## Na₅TlFeO₄ (space group Cc)
r²SCAN results
largest spin moment on one atom: 3.490 μB

## Co₂Ag₂Ru (space group I4mm)
AM05 results
density of states within about 0.2 eV of the Fermi level: 1.218 states/eV per atom
spin polarisation near the Fermi level: -41.53 %
largest spin moment on one atom: 1.663 μB

## PtFe₄Ni₃ (space group C2), +1.5% [100] uniaxial strain
GGA-PBEsol results
density of states within about 0.2 eV of the Fermi level: 0.952 states/eV per atom
spin polarisation near the Fermi level: -54.61 %
largest spin moment on one atom: 2.687 μB
energy relative to the unstrained cell: 2.127 meV/atom
uniaxial stress, positive in tension: 3.757 GPa

## Ga₄BPAs₄ (space group Imm2), under biaxial strain of -1% in the (100) plane
r²SCAN results
volume: 20 Å³ per atom